Formula, Space group, Functional, Calculated band gap [eV]
MoCr8, I4/mmm, DFT-HSE06, 0.00